Task: estimate the r2SCAN result for a Zn(Ga) center in Ti2MoGa2 (No. 127) (1 in 12).
Answer: substitution energy 1.13 eV